Computed values

PBE gives Na2CoSiO4 (Pc) a volume of 13 Å^3/atom.
r2SCAN predicts that Tc₂Os₂Sr₃O₁₂ (R32) has a volume of 13 Å^3/atom.
r2SCAN predicts that NbZr₂Mg₂ (I4/mmm) has a magnetic moment per atom of 0.0 μB/atom.
r2SCAN+rVV10 gives ThCa₂O₄ (Pbam) a volumetric mass density of 5.97 g/cc, a ΔE vs. competing phases of 134 meV per atom and a cohesive energy Ec of 6.73 eV per atom.
r2SCAN+rVV10 gives Mg₃Sr₃P₄ (Cmc2₁) a volume of 25 Å^3/atom.
HSE06 predicts that K₃SbSe₃ (R3m) has a calculated minimum direct band gap of 2.99 eV, a volumetric mass density of 3.24 g/cc and a ΔE vs. competing phases of 57 meV per atom.
PBEsol+DMFT at 600 K with a fixed double counting predicts that Co2NiGa (I4/mmm) (double counting: fixed, kelvin: 600) has a smaller of the magnetic-ion shares of the valence and conduction band edge states in DMFT, taken as 0 when no gap exists or a wide band sets it of 0.0 % and a site-averaged persistent magnetic moment μ_Co in DMFT of 0.8 μB.
r2SCAN gives Ir₂SrGe₂ (P4/nmm) a volumetric mass density of 10.91 g/cc, a ΔE vs. competing phases of 59 meV per atom, a cohesive energy Ec of 5.42 eV per atom and an electronic density of states at the Fermi level N(EF) of 0.40 per eV per atom.